DFT results

Formula; Space group; Functional; Mean Bader basin volume (Ba) [Å³]; Mean Bader basin volume (P) [Å³]; Mean Bader basin volume (I) [Å³]
Ba₄PI₃; No. 65; r²SCAN+rVV10; 31.0; 44.2; 51.9